First-principles data

Mn5GaB2 [I4/mcm]
functional: r2SCAN
site magnetic moment (max.): 2.72 μ_B
net magnetization: 1.39 T
Fermi-level spin polarization magnitude: 6 %
ferromagnetic stabilization energy relative to the lowest competing magnetic order: 37 meV per magnetic atom